First-principles data

Within r²SCAN+rVV10, a free-standing (100) film of 5 cation layers cut from polar orthorhombic (Pca21) HfO2 (polar axis c, bare) (remark: not checked against measurements) is found to have an effective coordination number in cation layer 1 (counted from the surface, mean of both faces) of 4.8, an effective coordination number in cation layer 2 (counted from the surface, mean of both faces) of 6.1 and an effective coordination number in cation layer 3 (counted from the surface, mean of both faces) of 6.4. Within r²SCAN+rVV10, Pca2_1 ZrO2:(Al,Gd) with 3.12% Al and 3.12% Gd on the cation sublattice and 1.56% charge-compensating V_O on the O sublattice (stress-free, one quasi-random Zr30AlGdO63 cell, single domain, axis 1 the long one and 3 along the polarization as counted from fluorite) (remark: not checked against measurements) is found to have an elastic constant C11 of 331 GPa, an elastic constant C22 of 374 GPa, an elastic constant C33 of 371 GPa, an elastic constant C23 of 125 GPa, an elastic constant C13 of 102 GPa and an elastic constant C12 of 133 GPa. Within transition-state theory on rev-vdW-DF2//r²SCAN+rVV10, the reaction O-H* + Ru(tmm)(CO)3 → O-Ru(CO)3(tmm·H)* (Ru(tmm)(CO)3 = tricarbonyl(trimethylenemethane)ruthenium) at a full inhibitor layer of butanethiol (bound by BuSH + OH* → C4H9S* + H2O; 5.2 per nm²), less one molecule per cell, on amorphous InGaZnO4 with 6.9×10¹⁴ OH/cm² (1.16 nm² cell, gas at 10 Pa) (remark: not checked against measurements; a higher saddle may lie on the way; from a constrained structure, not a true saddle; one patch of a glass that a learned potential made; the product can fall back, so it assumes a further step that takes 1 s; the slab has a lower form; with estimated vibrations) is found to have a log10 of the net rate per site in s⁻¹, ignoring competing reactions (150 °C) of -40.6, a log10 of the net rate per site in s⁻¹, ignoring competing reactions (250 °C) of -35.4 and a log10 of the net rate per site in s⁻¹, ignoring competing reactions (350 °C) of -31.9. polar orthorhombic (Pca21) HfO2 with Al on 6.25% of the cation sites and compensating vacancies on 1.56% of the O sites (clamped to the polar phase's (001) plane at 0% biaxial strain, in its own lowest orientation, one quasi-random Hf30Al2O63 cell) was studied in r²SCAN+rVV10 (remark: not checked against measurements), where its shortest edge of the pseudocubic cell equals 4.998 Å, its middle edge of the pseudocubic cell equals 5.033 Å and its longest edge of the pseudocubic cell equals 5.223 Å. An In atom (bonded to 5 O; 2.65 Å from the defect) at an O vacancy holding two H (charge +2; as one H on metal and a hydroxyl; the missing O was bonded to 3 In and 1 Ga; nearest metals Ga at 1.8 Å, In at 2.3 Å, In at 2.5 Å, In at 2.5 Å and Ga at 3.6 Å) in amorphous In-Ga-Zn-O (In:Ga:Zn = 2:1:2) was studied in LAK on r²SCAN geometries (remark: such values missed their lab check, which had only other elements; a learned potential made the glass), where its quadrupole coupling C_Q of ¹¹⁵In equals 297 MHz. the gas-phase reaction e + SeH(NH2) → NH2⁺ + SeH + 2e was studied in PBE0-D3(BJ)//ωB97X-D3(BJ) (remark: not checked against measurements), where its thermochemical threshold energy at 0 K equals 13.42 eV. Within r²SCAN ΔSCF on r²SCAN+rVV10 geometries, a surface Mo atom (bonded to O and 10 Mo, and to O and C of the adsorbate; 1.1 Å below the adsorbate-free surface's top heavy atom) beside intact adsorbed butanal on Mo(110)-(2×1) with 0.5 ML of O in threefold hollow sites (coverage 0.89 per nm²) (remark: its lab check passed, but had no case like this) is found to have a core-level Mo 3d5/2 binding energy (from the Fermi level, calibrated to one measured line) of 228.33 eV, a core-level Mo 3d5/2 binding-energy shift (relative to the substrate's own line) of 0.43 eV, an initial-state part of the Mo 3d5/2 shift (relative to the substrate's own line) of 0.52 eV and a final-state (screening) part of the Mo 3d5/2 shift (relative to the substrate's own line) of -0.09 eV. A Vac_Zn-Al_Zn pair in zinc oxide ZnO (charge 0, spin 1/2, about C1 symmetry, nucleus: Al with 4 O at 1.73 to 1.80 Å, part of the defect, 5.26 Å from the atom with the most spin) was studied in PBEsol on HSE06 geometries, where its quadrupole coupling eQVzz/h of ²⁷Al equals -6.05 MHz and its net spin on the atom (in its Voronoi cell) equals 0.000 electrons. An In atom (with a share of the trapped electrons; neighbours O at 2.11, 2.14, 2.15, 2.31 and 2.51 Å; nearest metal In at 2.92 Å; 2.91 Å from the defect) at interstitial H (charge -1; as a hydroxyl; nearest metals Ga at 2.4 Å, Zn at 2.6 Å, In at 2.8 Å, In at 2.9 Å and Ga at 3.2 Å) in amorphous In-Ga-Zn-O (In:Ga:Zn = 1:4:1) was studied in LAK on r²SCAN geometries (remark: such values missed their lab check, which had only other elements; a learned potential made the glass; metals trap two of the electrons, and in HSE06 such forms are almost never as stable as charge +1), where its quadrupole coupling C_Q of ¹¹⁵In equals 317 MHz and its field-gradient asymmetry η equals 0.29. a single Cu adatom at an A step (with a square microfacet), with Sb in every second site of its edge, of Cu(111) was studied in RPBE (remark: the adatom is metastable, as it's lower once it enters or rearranges the surface; the added element's arrangement is assumed), where its energy at the step's foot relative to the terrace equals -0.386 eV. Within optB88-vdW//rev-vdW-DF2, the reaction cyclo[C(CH3)CH2CH2CH2CH2]* → cyclo[C(CH3)CH2CH2CH2CH]* + H* on Ir(111) (remark: not checked against measurements) is found to have a reaction energy (each species adsorbed separately) of -0.37 eV. Within RPBE at r²SCAN's lattice, C on O's site next to interstitial H in HfZrO4 [Pc] (polar orthorhombic phase, Hf and Zr in alternate (001) planes, charge -1, at a 4-fold site of O, C1 symmetry, local vibrational mode: the 2nd highest of 3, a bend or wag of H across its bond to C) is found to have a harmonic wavenumber of 1002 cm-1. ZrO2 in the polar orthorhombic Pca2_1 structure with Ge replacing 6.25% of the cations, the dopants filling adjacent (001) cation planes of the polar phase in turn (stress-free, Zr30Ge2O64 cell, single domain, axis 1 the long one and 3 along the polarization as counted from fluorite) was studied in DFT (LDA) (remark: not checked against measurements), where its elastic constant C44 equals 75 GPa, its elastic constant C55 equals 73 GPa and its elastic constant C66 equals 111 GPa. Within rev-vdW-DF2, substitutional P on one Si site 0.6 Å below the Si-terminated C54-TiSi2(111) surface (axes a < b < c) (remark: this method missed its lab check on pure metals; the clean surface is partly reconstructed) is found to have a substitution energy (P taken from gaseous PH3 minus 3/2 H2, Si returned to solid Si) of -1.07 eV and a segregation energy (from the like site 4.4 Å deep, negative if this site is favored) of -0.41 eV. Within LAK + Boltzmann transport with a constant relaxation time, the lutetium platinum silicide LuPtSi [#62] (r2SCAN structure, axes b < a < c) (remark: the same calculation in r2SCAN missed its lab check on Hall coefficients for a constant mean free path; so anisotropic that a polycrystal's value can lie far from the mean) is found to have an ordinary weak-field Hall coefficient at 295 K (negative if electron-like) (field along a) of 6.12 ×10⁻¹⁰ m³/C, an ordinary weak-field Hall coefficient at 295 K (negative if electron-like) (field along b) of 1.04 ×10⁻¹⁰ m³/C, an ordinary weak-field Hall coefficient at 295 K (negative if electron-like) (field along c) of 3.32 ×10⁻¹⁰ m³/C and an ordinary weak-field Hall coefficient at 295 K (negative if electron-like) (averaged over directions) of 3.49 ×10⁻¹⁰ m³/C. A N_i-Al_Ga pair in gallium nitride GaN (charge +1, spin 1, about Cs symmetry, nucleus: Ga with 4 N at 1.96 Å, 2.92 Å from the atom with the most spin) was studied in DFT-HSE06, where its quadrupole coupling eQVzz/h of ⁶⁹Ga equals 2.58 MHz, its field-gradient asymmetry η equals 0.56, its net spin on the atom (in its Voronoi cell) equals 0.002 electrons, its net s spin on the atom (in its PAW sphere) equals -0.001 electrons, its net p spin on the atom (in its PAW sphere) equals -0.001 electrons and its net d spin on the atom (in its PAW sphere) equals 0.001 electrons.